Calculated properties

At the DFT-r2SCAN level, cubic NbN (niobium(III) nitride) in Fm-3m (uniaxial tension along [111] superimposed on a constant hydrostatic pressure of 4 GPa, other stress components relaxed, stress and strain relative to the hydrostatic state) (remark: in r2SCAN the structure is unstable, or nearly so, even before it's strained) shows an interatomic distance of the most elongated Nb-N neighbor pair at 42.5% strain in tension of 2.437 Å, an interatomic distance of the most elongated Nb-N neighbor pair at 45% strain in tension of 2.459 Å, an interatomic distance of the most elongated Nb-N neighbor pair at 47.5% strain in tension of 2.481 Å, an interatomic distance of the most elongated Nb-N neighbor pair at 50% strain in tension of 2.503 Å, an interatomic distance of the most elongated Nb-N neighbor pair at 52.5% strain in tension of 2.526 Å and an interatomic distance of the most elongated Nb-N neighbor pair at 55% strain in tension of 2.549 Å.